First-principles data

crystal, space group, system, method, Vzz(Li) [10²¹ V/m²], field-gradient asymmetry (Vxx − Vyy)/Vzz at the Li nucleus, CQ(⁷Li) [MHz], nuclear quadrupole resonance (NQR) frequency of lithium-7 [MHz]
rhombohedral Li₂MgIrGe, R3m, element: Li, DFT-r2SCAN, 0.235, 0.00, 0.228, 0.114